* rhodium silicide (Pnma, No. 62): PBEsol + defect scattering theory (remark: not checked against measurements; this defect holds the excess only below a site fraction of about 1e-10 at 400 °C; only the initial slope, as a whole at.% may add far less) residual resistivity per at.% of excess Rh (dilute limit, with Si vacancy as the compensating defect) 574 μΩ cm